{"compound": "gaseous ZrCpBr3", "system": "name: tribromo(cyclopentadienyl)zirconium", "method": "ωB97X-D3(BJ)", "largest Br–Zr–Cp(centroid) angle [°]": 114}